triclinic Al2As7GaIn4 (space group P1), neutral arsenic vacancy (V_As) (site 3 of 7), 28-atom cell, from the pure elements
functional: DFT (LDA)
remark: doubtful: it includes the strain energy of another functional's geometry
E_f: 3.5 eV

triclinic CNiO5 (space group P1), 2D sheet, 2 layers
functional: r2SCAN+rVV10
cleaving energy: 0.4 J m-2

Pt4Ti, film with its surfaces parallel to the (001) planes, about 14 Å thick (on the ordered crystal's own axes), with Au for the outermost Pt
functional: DFT (LDA)
work function φ: 5.3 eV

trigonal Ag9In5 (space group P3m1), aluminum dopant on an indium site (Al_In) (site 2 of 5), 20% Al
functional: DFT-r2SCAN
density of electronic states g(E) within roughly 0.4 eV on either side of the Fermi level: 0.303 states/eV per atom

monoclinic BiGa2In6 (0 1 0) (space group C2/m), 4.7 Å film
functional: DFT-r2SCAN
remark: doubtful: it includes the strain energy of another functional's geometry
surface energy σ: 0.4 J m-2

Mn4AlSnC2 (space group P-6m2)
functional: DFT (LDA)
remark: not the ground state
density of electronic states g(E) within roughly 0.2 eV on either side of the Fermi level: 0.583 states/eV per atom
spin polarization near the Fermi level: -21.99 %
maximum atom-resolved spin moment: 2.166 μB

TaPt5 (space group Cmmm), (100) surface, 9.8 Å film
functional: EV93
density of electronic states g(E) within roughly 0.2 eV on either side of the Fermi level: 0.776 states/eV per atom

tetragonal EuGeLi2S4 (1 0 0) (space group I-42m), 6.5 Å film
functional: DFT-PBEsol
average nearest-neighbor distance: 2.342 Å
film thickness measured between the outermost atomic centers: 6.090 Å
minimum interatomic distance: 2.196 Å